Calculated properties

We ran HSE06 on Cl$_{6}$LiRbSn (P312, #149) (at p = 4 GPa) and found that its calculated bandgap is 4.3 eV.